Computed values

HSE06 on r²SCAN geometries predicts that an O atom (bonded to 1 In, 1 Ga and 1 Zn; 3.03 Å from the defect) at an O vacancy (charge 0; the missing O was bonded to 2 In, 1 Ga and 1 Zn; nearest metals In at 2.1 Å, Zn at 2.2 Å, In at 2.3 Å, Ga at 2.4 Å and Zn at 3.3 Å) in amorphous InGaZnO4 (remark: such values missed their lab check; a learned potential made the glass) has a quadrupole coupling C_Q of ¹⁷O of 4.71 MHz.